Computed values

Crystal; Symmetry; System; Method; Result
ZnSiO₃; C2/m, monoclinic; neutral Zn monovacancy, supercell size: 30 atoms; GGA-PBE; "average outward movement of the atoms coordinating the defect site 0.122 Å; greatest distance moved by any host atom 0.281 Å"
Hf4C3N; Pm-3m; neutral N-on-C antisite, 32-atom cell; GGA-PBEsol; "average outward movement of the atoms coordinating the defect site 0.011 Å; greatest distance moved by any host atom 0.015 Å"
RbC8; P6/mmm; (10-10) surface, 12.9 Å film; GGA-PBE; surface energy γ 2.37 J/m^2
WN; P63mc; O substituting for N, 1 in 18; r2SCAN meta-GGA; mean density of states in a window of roughly ±0.4 eV centred on EF 0.608 states/eV per atom